{"formula": "monoclinic ZrO₂", "sg": "#14", "case": "chlorine-niobium pair (ClO–NbZr), charge -1, spin 1/2, on the O site with 3 Zr at a mean 2.09 Å, about C1 symmetry, nucleus: Zr with 7 O at 2.11 to 2.31 Å, 3.02 Å from the atom with the most spin", "xc": "r²SCAN on HSE06 geometries", "remark": "not checked against measurements", "CQ(⁹¹Zr) [MHz]": -9.98}